Calculated properties

wurtzite copper monoiodide (P6$_{3}$mc); HSE06; theoretical smallest direct gap 2.75 eV; theoretical band gap with SOC 2.52 eV; theoretical minimum direct band gap with spin-orbit coupling 2.52 eV; vs experimental value: CuI (F-43m): band gap = 3.0 eV (approximate), band gap = 3.1 eV (approximate value)
NiSO4 (P21/m); HSE06; theoretical smallest direct gap 5.30 eV